DFT results

At the r²SCAN level, CrSn2O6 (space group P42/mnm) (-1.6% uniaxial strain along [110]) shows a largest on-site spin moment of 2.085 μB, a median photon energy of the optical transitions of 4.990 eV, an energy relative to the unstrained structure of 3.861 meV/atom and an axial stress under uniaxial loading (tensile positive) of -6.545 GPa.
According to PET-OMat-S (machine-learned potential), SnGe4Si7 (space group P3m1) ((0001) biaxial strain, ε = -1.5%) has an energy relative to the unstrained structure of 5.147 meV/atom and an average of the two in-plane principal stresses (tension taken as positive) of -2.479 GPa.